compound & case & functional & remark & ¹⁷O quadrupolar coupling constant C_Q [MHz] \\
\hline
a-InGaZnO4 at a low density of 4.75 g/cm³ & O atom (bonded to 2 Ga and 1 Zn; 3.56 Å from the defect) at an O vacancy holding one H (charge -1; as H on metal; the missing O was bonded to 2 In, 1 Ga and 1 Zn; nearest metals Ga at 1.7 Å, Zn at 2.6 Å, In at 2.6 Å, In at 3.0 Å and Zn at 3.4 Å) & HSE06 on r2SCAN geometries & such values missed their lab check; a learned potential made the glass; it may ionize in a larger cell; metals trap two of the electrons, and in HSE06 such forms are almost never as stable as charge +1; includes a lasting rearrangement of the glass & 4.96 \\